Computed values

[B3LYP-D4/C-PCM with no outer waters] [Sb(HO2)(OH)5]⁻ in aqueous solution, octahedral, singlet, ligand bound by 1 O, protonated at O; ligand, in any protonation state: peroxide: Sb–O(ligand) bond length = 2.082 Å, minimum antimony–oxygen bond length to an OH ligand = 2.005 Å, longest Sb–OH bond length = 2.030 Å